rock-salt boron nitride by GGA-PBEsol (remark: doubtful: it includes the strain energy of another functional's geometry) -> relative energy E_rel (reference: P63/mmc structure) 1649 meV per atom